TeS [C2] by r2SCAN+D3(BJ) => bulk modulus 20 GPa
Sr$_{3}$BeN$_{2}$O [P4/mmm] by PBEsol => CBM effective mass 0.29 mₑ
SrTlO2Br [P21/m], (010) surface, 8.7 Å film by r2SCAN => ionisation energy 5.79 eV
Nb$_{3}$WMo$_{2}$(100) slab [Cmmm], 6.8 Å film by r2SCAN (remark: doubtful: the cells may differ in a second way, such as a distortion that only some of them made, so their differences needn't come from the stated change) => workfunction 4.66 eV
Pb$_{3}$SnSe$_{4}$(010) slab [C2/m], 8.6 Å film by LDA => E$_{vac}$ − E$_{CBM}$ 3.90 eV
L12 PtCu$_{3}$ by BEEF-vdW => D(E) averaged from about 0.4 eV below to about 0.4 eV above E$_{F}$ 0.472 states/eV per atom
chromium tetraboride [Immm] by PBEsol+DMFT => largest lasting magnetic moment of any d shell in the paramagnetic regime 0.094 μB, largest equal-time local magnetic moment of any d shell 1.779 μB, effective mass enhancement 1.108
Sr$_{3}$AsClBr$_{2}$ [P4/mmm] by M11 => calculated largest E$_{g}$ near the Fermi energy 6.572 eV, calculated energy separation between the highest filled and lowest empty states 6.572 eV
ScAl2B6 [P6/mmm], neutral B vacancy, 54-atom cell by HLE17 => D(E) averaged from about 0.4 eV below to about 0.4 eV above E$_{F}$ 0.192 states/eV per atom
Si$_{4}$C$_{3}$Ge [Pm] by r2SCAN => D(E) averaged from about 0.4 eV below to about 0.4 eV above E$_{F}$ 0.089 states/eV per atom
LaY$_{3}$Lu$_{2}$N$_{6}$ [C2] by PET-MAD-S 1.6 (machine-learned potential) => formation energy -1.94 eV/atom
Ba$_{2}$SrAu$_{3}$In$_{9}$ [Fmm2] by PET-OMAD-S (machine-learned potential) => formation energy -0.49 eV/atom
Mg$_{2}$SSe(110) slab [I$\bar{4}$2d], 10.2 Å film by rSCAN (remark: doubtful: it includes the strain energy of another functional's geometry) => specific surface energy 0.59 J/m²
InAl$_{5}$P$_{3}$Sb$_{3}$ [P3m1], neutral P vacancy (V$_{\mathrm{P}}$) (site 1 of 3), 48-atom cell, from the pure elements by SCAN (remark: doubtful: it includes the strain energy of another functional's geometry) => ΔE$_{f}$ 3.35 eV
Zr$_{2}$VMnGe$_{2}$ [P$\bar{4}$m2], Cr replacing Mn (Cr$_{\mathrm{Mn}}$), 1 in 4 by r2SCAN+rVV10 (remark: doubtful) => D(E) averaged from about 0.4 eV below to about 0.4 eV above E$_{F}$ 0.470 states/eV per atom, spin polarisation of the electronic states near the Fermi level -1.33 %, cell spin magnetic moment 4.597 μB, largest atomic spin magnetic moment 3.485 μB
Rh$_{5}$NiIn$_{6}$(001) slab [P2/m], 6.8 Å film by HSEsol (remark: doubtful: it includes the strain energy of another functional's geometry) => specific surface energy 1.42 J/m²
EuZn$_{2}$SiGe [Cmcm] by mBEEF => D(E) averaged from about 0.4 eV below to about 0.4 eV above E$_{F}$ 0.408 states/eV per atom, spin polarisation of the electronic states near the Fermi level 50.84 %, largest atomic spin magnetic moment 6.703 μB
LiBa$_{3}$SrB$_{3}$N$_{6}$ [R$\bar{3}$m] by r2SCAN (remark: doubtful: the cell and its end members may not have kept one structure) => excess enthalpy over a mechanical mixture of Im$\bar{3}$m LiSr$_{4}$B$_{3}$N$_{6}$ and Im$\bar{3}$m LiBa$_{4}$B$_{3}$N$_{6}$ 0.185 meV atom⁻¹
In$_{8}$GaSn$_{6}$(0001) slab [R$\bar{3}$], 12.7 Å film by HSE06 => calculated VBM–CBM gap 0.00 eV
Y$_{2}$PtN$_{2}$ [I4/mmm], neutral Pt-on-Y antisite defect (Pt$_{\mathrm{Y}}$), 25-atom cell by HSE06 => D(E) averaged from about 0.4 eV below to about 0.4 eV above E$_{F}$ 0.252 states/eV per atom
MgScGa$_{6}$ [P4/mmm], Cd replacing Ga (Cd$_{\mathrm{Ga}}$) (site 1 of 2), 1 in 24 by r2SCAN => D(E) averaged from about 0.4 eV below to about 0.4 eV above E$_{F}$ 0.374 states/eV per atom
Ga$_{5}$Al$_{2}$Sb$_{7}$ [I$\bar{4}$m2] by LDA => calculated largest E$_{g}$ near the Fermi energy 0.231 eV, calculated energy separation between the highest filled and lowest empty states 0.231 eV
Nb$_{4}$W$_{3}$(010) slab [Cm], 8.0 Å film by EV93 => workfunction 3.35 eV
Cs$_{5}$CuSb$_{2}$(11$\bar{2}$0) slab [R$\bar{3}$m], 6.3 Å film by HSE06 => specific surface energy 0.14 J/m²
LiCl2 [P-1] by PBEsol => lattice parameter along the a axis 4.060 Å, length of lattice vector b 4.155 Å, c 9.320 Å, density 1.906 g/cm^3, mean NN distance 2.267 Å, shortest interatomic distance 2.056 Å
In$_{2}$Al$_{3}$Sb$_{5}$(100) slab [I$\bar{4}$m2], 6.7 Å film by AM05 => E$_{vac}$ − E$_{CBM}$ 4.54 eV
MgLa$_{2}$GeO$_{6}$ [R$\bar{3}$], Ba replacing La (Ba$_{\mathrm{La}}$), 1 in 6 by r2SCAN+D3(BJ) => cell spin magnetic moment 0.979 μB, largest atomic spin magnetic moment 0.172 μB
AgZnGaS$_{3}$(010) slab [Cm], 3.8 Å film by HSE06 => E$_{vac}$ − E$_{CBM}$ 3.18 eV
CdZn$_{3}$S$_{4}$(11$\bar{2}$0) slab [R3m], 9.6 Å film by HISS => E$_{vac}$ − E$_{CBM}$ 3.37 eV
Sc4InSeS2 [P2/m] by r2SCAN => lattice parameter along the a axis 6.699 Å, length of lattice vector b 3.706 Å, c 6.799 Å, density 4.531 g/cm^3, mean NN distance 2.659 Å, mean bond length at the In site for 6-fold coordination 2.834 Å
Ta$_{2}$CN(11$\bar{2}$0) slab [P$\bar{6}$m2], 4.5 Å film by PET-OMAD-S (machine-learned potential) => specific surface energy 2.91 J/m²
NaLi$_{2}$LaP$_{2}$(10$\bar{1}$0) slab [P$\bar{3}$m1], 11.1 Å film by BLYP+D3 (remark: doubtful: it includes the strain energy of another functional's geometry) => specific surface energy 1.51 J/m²